{"compound": "tetragonal zirconium oxide", "system": "O-site F", "method": "r2SCAN", "shortest F–Zr bond length, q = -1 [Å]": 2.13, "distance of the F atom from the lattice site, charge -1 [Å]": 0.46}